When LiBC [P63/mmc] is calculated with r2SCAN, the bulk modulus B is 159 GPa.
We ran r2SCAN on Dy3Fe6Ge5 [Immm] and found that its volumetric mass density is 8.49 g/cm³, its energy above the lowest-energy combination of other phases is 67 meV/atom and its N(EF) is 0.31 per eV per atom.
We ran r2SCAN on Ni2PrCaO6 [Pmn21] and found that its bulk modulus B is 184 GPa.
When Mg2CaP2 [P-3m1] is calculated with diffusion Monte Carlo on cohesion (with LDA's fixed nodes, against r2SCAN+rVV10), the diffusion Monte Carlo correction to the cohesive energy is -0.28 eV per atom.
We ran r2SCAN on half-Heusler RhZrSb and found that its enthalpy of formation is -1.1 eV per atom.
When AlGaZnTe4 [I-4] is calculated with r2SCAN, the shear modulus G is 22 GPa and the Young's modulus E is 54 GPa.
When ordered Na0.5Li0.5FeSi2O6 [C2] is calculated with r2SCAN+U, the volumetric mass density is 3.48 g/cm³ and the energy above the lowest-energy combination of other phases is 4 meV/atom.
We ran r2SCAN+rVV10 on ordered PbTe0.75Se0.25 [P2/c] and found that its shear modulus G is 28 GPa and its Young's modulus E is 69 GPa.
We ran r2SCAN on CuScSi [Pnma] and found that its calculated Eg is 0.0 eV.
When the (310) surface of HfGeO4 [I41/amd] is calculated with r2SCAN, the surface energy σ is 1.2 J/m^2.
When ordered AgIn0.5Ga0.5Te2 [I-4] is calculated with r2SCAN+rVV10, the enthalpy of formation is -0.3 eV per atom.
When AgBaTeF [P4/nmm] is calculated with r2SCAN, the shear modulus G is 18 GPa and the Young's modulus E is 47 GPa.
When D022 Al3Ta is calculated with r2SCAN, the volumetric mass density is 6.95 g/cm³, the energy above the lowest-energy combination of other phases is -119 meV/atom, the E_coh is 5.05 eV per atom and the N(EF) is 0.16 per eV per atom. Measurements on Al3Ta (I4/mmm) find a density of 7.02 g/cm³ (given as specific gravity) and a cohesive energy of 4.79 eV per atom (DO22, derived from heat of formation).
We ran r2SCAN+rVV10 on BPS4 [I222] and found that its volumetric mass density is 2.17 g/cm³, its energy above the lowest-energy combination of other phases is 12 meV/atom and its E_coh is 4.05 eV per atom. Experimentally, it has a density of 2.12 g/cm³ (α, orthorhombic, calculated from measured lattice parameters, X-ray).
When ordered Sc3.5In1.5N [Cmmm] is calculated with r2SCAN, the enthalpy of formation is -1.1 eV per atom.
We ran diffusion Monte Carlo on cohesion (with LDA's fixed nodes, against r2SCAN+rVV10) on rocksalt BaO [Fm-3m] and found that its diffusion Monte Carlo correction to the cohesive energy is -0.29 eV per atom.
We ran r2SCAN on the CoTcHf2(110) surface [Fm-3m] and found that its WF is 4.4 eV.
We ran PBEsol on Mn6Si2B [P-62m] and found that its enthalpy of formation is -0.3 eV per atom.
We ran r2SCAN on the (111) surface of Zr3TiO [Pm-3m] and found that its surface energy σ is 1.9 J/m^2.
We ran r2SCAN+rVV10 on InMg2CuSe4 [I-42m] and found that its bulk modulus B is 57 GPa.
When CuBe2GaSe4 [I-42m] is calculated with HSE06, the calculated lowest direct bandgap is 2.82 eV.
When La3Ge2Si2 [C2/m] (compare: mixture) is calculated with RPBE, the V_RPBE is 25.68 Å3/atom and the RPBE formation energy is -0.753 eV per atom.
We ran r2SCAN+rVV10 on As2Se5 [Fdd2] and found that its volumetric mass density is 4.22 g/cm³, its energy above the lowest-energy combination of other phases is 56 meV/atom and its E_coh is 2.85 eV per atom. When As2Se5 (amorphous, glass) is measured, the density is 4.53 g/cm³.
We ran r2SCAN on HfTaFe4 [P-3m1] and found that its bulk modulus B is 169 GPa.